We ran MACE-MPA-0 (machine-learned potential) on Au9Nb2Sb [P-3m1] (remark: doubtful: it relaxed to a cell whose proportions differ from the given one's by over 8%) and found that its volume is 18.7 Å³ per atom.